Q: What does DFT (r2SCAN) give for Ca2OBr2 (space group Pnma)?
A: The CB to CB+1 separation ΔE at the CBM k-point is 0.13 eV, the minimum VB1–VB2 splitting over states near the VBM is 0.00 eV, the lowest hole effective mass in any crystal direction is 3.18 m₀, the maximum eigenvalue of the hole effective-mass tensor is 11.1 m₀, the splitting between the spin-up and spin-down valence band maxima is 0.00 eV and the splitting between the top two valence bands at the VBM is 0.11 eV.

Task: estimate the DFT-PBEsol result for Be2Si (space group Fm-3m).
Answer: mean atomic volume 12.1 Å^3/atom

Task: estimate the DFT (r2SCAN) result for Ba2CaAgHf3TaO12 (space group P1).
Answer: magnetization M 0.00 Bohr magnetons per atom

Q: What does hybrid DFT (HSE06) give for BeGa2SnAs4 (space group I-42m)?
A: The theoretical bandgap energy is 1.52 eV.